Simulation summary

At the HSE06 hybrid DFT level, monoclinic Ge2STe [Pm] shows a calculated gap between filled and empty levels of 0.059 eV. According to r2SCAN+D4, trigonal Bi2TeSe [P3m1] has a calculated gap between filled and empty levels of 0.102 eV. According to HSEsol, tetragonal In2PN [P-4m2] has a calculated gap between filled and empty levels of 0.000 eV. At the DFT (PBE) level, a neutral Mo vacancy (next to 6 S) in MoSSe [P-6m2] (24-atom cell) (remark: doubtful: the moment doesn't fit the electron count, so bands are partly filled on this k-mesh) shows a calculated gap between filled and empty levels of 0.000 eV.